Computed values

We ran r²SCAN on tetragonal Mo₅Nb₂Ta (No. 139) (-1.5% biaxial strain parallel to (001), zero out-of-plane strain) and found that its lowest optical phonon at the zone centre (negative if imaginary) is 135.5 cm⁻¹.

We ran r²SCAN on Sr3Hf3Sb2P4 (P-1) and found that its energy of formation is -1.2 eV per atom.